Computed values

Calculations on 99Ru Mössbauer spectroscopy of CsPbRuBr₆ (space group C2) with r2SCAN+rVV10 yield an isomer shift against Ru metal (Ru) of -0.71 mm/s, a quadrupole coupling (Ru) of -1.43 mm/s, a field gradient Vzz (Ru) of -18.5 ×10²¹ V/m² and a field gradient's asymmetry (Ru) of 0.11.